Simulation summary

HfZr2 in P6/mmm, #191; r²SCAN; bulk elastic modulus: 104 GPa
PtSe in P4_2/mmc, #131; r2SCAN+rVV10; bulk elastic modulus: 123 GPa